Simulation summary

With rev-vdW-DF2, we obtain for the Ir(CH2CHCH2)(CO)3 + O2 reaction Ir(CH2CHCH2)(CO)3(g) + 3 O2(g) → Ir(s) + 3 CO2(g) + 3 CO(g) + 5/2 H2(g) (remark: this method missed its lab check, putting depositions too far uphill) a reaction energy (electronic) of -10.05 eV, a reaction Gibbs energy at 200 °C with all gaseous species at partial pressures of 1 bar of -13.18 eV, a reaction Gibbs energy at 300 °C with all gaseous species at partial pressures of 1 bar of -13.73 eV and a reaction Gibbs energy at 400 °C with all gaseous species at partial pressures of 1 bar of -14.28 eV.
Calculations on the reaction Ru(C6H6)(chd)(g) + 12 NH3(g) → Ru(s) + 12 HCN(g) + 19 H2(g) (chd: 1,3-cyclohexadiene) with optB88-vdW//rev-vdW-DF2 (remark: this method missed its lab check, putting depositions too far uphill) yield a reaction energy (electronic) of 23.43 eV, a reaction Gibbs energy at 200 °C with all gaseous species at partial pressures of 1 bar of 7.34 eV, a reaction Gibbs energy at 300 °C with all gaseous species at partial pressures of 1 bar of 4.90 eV and a reaction Gibbs energy at 400 °C with all gaseous species at partial pressures of 1 bar of 2.41 eV.
With RPBE//rev-vdW-DF2, we obtain for the reaction Ni(tmeda)Cl2(g) + HCHO(g) → Ni(s) + tmeda(g) + CO(g) + 2 HCl(g) (tmeda: tetramethylethylenediamine) (remark: this method missed its lab check, putting depositions too far uphill) a reaction energy (electronic) of 0.67 eV, a reaction Gibbs energy at 200 °C with all gaseous species at partial pressures of 1 bar of -1.09 eV, a reaction Gibbs energy at 300 °C with all gaseous species at partial pressures of 1 bar of -1.40 eV and a reaction Gibbs energy at 400 °C with all gaseous species at partial pressures of 1 bar of -1.71 eV.
Calculations on the reaction Co(tmeda)Cl2(g) + 4/7 N2O(g) → Co(s) + 6/7 tmeda(g) + 2/7 HCN(g) + 4/7 CO(g) + 4/7 N2(g) + 2 HCl(g) (tmeda: tetramethylethylenediamine) with optB88-vdW//rev-vdW-DF2 (remark: this method missed its lab check, putting depositions too far uphill) yield a reaction energy (electronic) of 0.89 eV, a reaction Gibbs energy at 200 °C with all gaseous species at partial pressures of 1 bar of -1.35 eV, a reaction Gibbs energy at 300 °C with all gaseous species at partial pressures of 1 bar of -1.74 eV and a reaction Gibbs energy at 400 °C with all gaseous species at partial pressures of 1 bar of -2.14 eV.